Crystal & Space group & Theory & Result \\
\hline
Na$_{4}$V$_{2}$(PO$_{4}$)$_{3}$ & Cc & r²SCAN+U & magnetization 0.24 T; spin polarization of the density of states at the Fermi level 100 % \\
C$_{8}$H$_{8}$Cl$_{2}$CoN$_{2}$S$_{2}$ & C2/c & r²SCAN+rVV10 & magnetization 0.12 T \\
PbCrO$_{3}$ & Pm-3m & r²SCAN+U & magnetization 0.41 T; spin polarization of the density of states at the Fermi level 100 % \\
Zr$_{4}$PdZn$_{3}$ & P4/mmm & r²SCAN & magnetization 0.063 T; spin polarization of the density of states at the Fermi level 5 % \\
SrCu$_{3}$Rh$_{4}$O$_{12}$ & Im-3 & r²SCAN & magnetization 0.057 T; spin polarization of the density of states at the Fermi level -90 % \\
ordered Sc$_{4.5}$Al$_{1.5}$N & P-3m1 & r²SCAN & magnetization 0.082 T; spin polarization of the density of states at the Fermi level 37 % \\
MgNi$_{12}$Ga$_{3}$ & P4/mmm & r²SCAN & magnetization 0.27 T; spin polarization of the density of states at the Fermi level -59 % \\
Ac2MgNbO6 & P21/c & r²SCAN & magnetization 0.087 T \\
ordered Ba$_{0.75}$Sr$_{0.1875}$Ca$_{0.0625}$ & P4/mmm & r²SCAN & magnetization 0.009 T; spin polarization of the density of states at the Fermi level 25 % \\
LiPuVF6 & P-31c & r²SCAN+U & magnetization 0.77 T \\
Ni3Cu & I4/mmm & r²SCAN & magnetization 0.52 T; spin polarization of the density of states at the Fermi level -63 % \\
Zr$_{2}$TiPd$_{9}$ & P4/mmm & r²SCAN & magnetization 0.021 T; spin polarization of the density of states at the Fermi level 71 % \\